First-principles data

r2SCAN gives an In atom (bonded to 5 O; 2.64 Å from the defect) at interstitial H (charge +1; as a hydroxyl; nearest metals In at 2.6 Å, In at 2.6 Å, Zn at 2.7 Å, Zn at 2.7 Å and In at 3.0 Å) in amorphous oxide with a metal composition of In:Ga:Zn = 5:1:6 (remark: not checked against measurements; a learned potential made the glass; without the cell's charged background, about 0.2 eV higher per unit of positive charge; with the core hole its sign may differ) an initial-state In 1s core-level binding energy shift relative to the In average in the defect-free film of 0.05 eV and an initial-state ΔBE(In 1s) vs. the same atom without the defect of 0.18 eV.
r2SCAN predicts that an In atom (bonded to 6 O; 3.58 Å from the defect) at an O vacancy (charge 0; the missing O was bonded to 3 In and 1 Zn; nearest metals In at 1.7 Å, Zn at 1.9 Å, In at 2.5 Å, In at 2.6 Å and In at 3.2 Å) in amorphous In-Ga-Zn oxide (In:Ga:Zn = 2:1:3) (remark: not checked against measurements; a learned potential made the glass; includes a lasting rearrangement of the glass; with the core hole its sign may differ) has an initial-state In 1s core-level binding energy shift relative to the In average in the defect-free film of -0.35 eV and an initial-state ΔBE(In 1s) vs. the same atom without the defect of 0.03 eV.
r2SCAN predicts that an In atom (bonded to 6 O; 4.00 Å from the defect) at an O vacancy with one H 3.7 Å away (charge -1; as H on metal; the missing O was bonded to 2 In and 1 Ga; the metals nearest to the vacant site are In at 2.0 Å, In at 2.0 Å, In at 3.4 Å, In at 3.4 Å and In at 3.5 Å) in amorphous In-Ga-O with In:Ga = 3:1 (remark: not checked against measurements; a learned potential made the glass; metals trap two of the electrons, and in HSE06 such forms are almost never as stable as charge +1; without the cell's charged background, about 0.2 eV higher per unit of positive charge; with the core hole its sign may differ) has an initial-state In 1s core-level binding energy shift relative to the In average in the defect-free film of 0.06 eV and an initial-state ΔBE(In 1s) vs. the same atom without the defect of 0.01 eV.
r2SCAN predicts that an In atom (bonded to 5 O; 3.81 Å from the defect) at an O vacancy with one H 4.2 Å away (charge -1; as H on metal; the missing O was bonded to 1 Ga and 3 Zn; the metals nearest to the vacant site are Zn at 1.4 Å, Zn at 1.4 Å, Zn at 1.6 Å, Zn at 3.4 Å and Zn at 3.4 Å) in amorphous oxide with a metal composition of In:Ga:Zn = 1:3:6 (remark: not checked against measurements; a learned potential made the glass; metals trap two of the electrons, and in HSE06 such forms are almost never as stable as charge +1; without the cell's charged background, about 0.2 eV higher per unit of positive charge; with the core hole its sign may differ) has an initial-state In 1s core-level binding energy shift relative to the In average in the defect-free film of -0.25 eV and an initial-state ΔBE(In 1s) vs. the same atom without the defect of 0.05 eV.
r2SCAN gives an In atom (bonded to 5 O; 3.67 Å from the defect) at an O vacancy holding one H (charge +1; as H on metal; the missing O was bonded to 2 In and 1 Ga; nearest metals Ga at 1.7 Å, In at 2.2 Å, In at 2.3 Å, In at 3.6 Å and In at 3.7 Å) in amorphous In-Ga-O with In:Ga = 1:1 (remark: not checked against measurements; a learned potential made the glass; without the cell's charged background, about 0.2 eV higher per unit of positive charge; with the core hole its sign may differ) an initial-state In 1s core-level binding energy shift relative to the In average in the defect-free film of 0.22 eV and an initial-state ΔBE(In 1s) vs. the same atom without the defect of 0.25 eV.
r2SCAN predicts that an In atom (with a share of the trapped electrons; neighbours O at 2.16, 2.20, 2.21 and 2.39 Å; nearest metal Zn at 2.83 Å; 1.82 Å from the defect) at an O vacancy with one H 2.4 Å away (charge -1; as H on metal; the missing O was bonded to 2 In and 2 Zn; the metals nearest to the vacant site are In at 1.8 Å, Zn at 2.2 Å, In at 2.4 Å, Zn at 2.4 Å and Zn at 3.5 Å) in amorphous In-Zn-O with In:Zn = 1:2 (remark: not checked against measurements; a learned potential made the glass; it may ionize in a larger cell; metals trap two of the electrons, and in HSE06 such forms are almost never as stable as charge +1; without the cell's charged background, about 0.2 eV higher per unit of positive charge; with the core hole its sign may differ) has an initial-state In 1s core-level binding energy shift relative to the In average in the defect-free film of 0.18 eV and an initial-state ΔBE(In 1s) vs. the same atom without the defect of 0.25 eV.
r2SCAN predicts that an In atom (with a share of the trapped electrons; neighbours O at 2.06, 2.09 and 2.15 Å; nearest metal In at 2.92 Å; 1.46 Å from the defect) at an O vacancy (charge 0; the missing O was bonded to 3 In and 1 Ga; nearest metals In at 1.5 Å, Ga at 1.8 Å, In at 2.3 Å, In at 2.4 Å and Zn at 3.0 Å) in amorphous oxide with a metal composition of In:Ga:Zn = 3:1:2 (remark: not checked against measurements; a learned potential made the glass; it may ionize in a larger cell; with the core hole its sign may differ) has an initial-state In 1s core-level binding energy shift relative to the In average in the defect-free film of 0.48 eV and an initial-state ΔBE(In 1s) vs. the same atom without the defect of 0.15 eV.
r2SCAN gives an In atom (bonded to 5 O; 3.85 Å from the defect) at an O vacancy (charge +2; the missing O was bonded to 1 In and 2 Ga; nearest metals Ga at 2.6 Å, In at 2.7 Å, In at 2.9 Å, Ga at 2.9 Å and Ga at 3.5 Å) in amorphous In-Ga-O with In:Ga = 2:1 (remark: not checked against measurements; a learned potential made the glass; includes a lasting rearrangement of the glass; without the cell's charged background, about 0.2 eV higher per unit of positive charge; with the core hole its sign may differ) an initial-state In 1s core-level binding energy shift relative to the In average in the defect-free film of -0.20 eV and an initial-state ΔBE(In 1s) vs. the same atom without the defect of -0.37 eV.